Computed values

## olivine-type Mg2SiS4 (space group Pnma)
r²SCAN results
bulk modulus: 60 GPa